DFT-PBEsol run on CoAgSi₂ in Pmn2₁ finished: density of states within about 0.2 eV of the Fermi level = 0.387 states/eV per atom